Computed values

## monoclinic Ni3Sn4 (No. 12), Ni3Sn4-type structure, axes b < c < a, β = 105°, in shear on (001) along [010], other stresses relaxed
r2SCAN results
distance between the Ni-Ni neighbours that the load stretches most (at 16.3% shear strain): 2.959 Å
distance between the Ni-Ni neighbours that the load stretches most (at 17% shear strain): 2.989 Å
distance between the Ni-Ni neighbours that the load stretches most (at 17.5% shear strain): 3.043 Å
distance between the Ni-Ni neighbours that the load stretches most (at 17.9% shear strain): 3.112 Å
distance between the Ni-Ni neighbours that the load stretches most (at 18.4% shear strain): 3.490 Å
distance between the Ni-Ni neighbours that the load stretches most (at 19.2% shear strain): 3.707 Å